DFT results

reduced-density amorphous InGaZnO4 (ρ = 5.24 g cm⁻³), Zn atom (bonded to 4 O; 2.44 Å from the defect) at interstitial H (charge -1; as a hydroxyl; nearest metals Zn at 2.4 Å, In at 2.6 Å, In at 3.0 Å, Ga at 3.2 Å and Ga at 3.2 Å); HSE06 on r2SCAN geometries (remark: such values missed their lab check; a learned potential made the glass; metals trap two of the electrons, and in HSE06 such forms are almost never as stable as charge +1; includes a lasting rearrangement of the glass); electric quadrupole interaction constant C_Q(⁶⁷Zn): -25.6 MHz